DFT results

Lu5Tl3 (P63/mcm), neutral O interstitial, 32-atom cell, Tl-rich | DFT-HSE06 (remark: doubtful: it includes the strain energy of another functional's geometry) | formation energy: -5.46 eV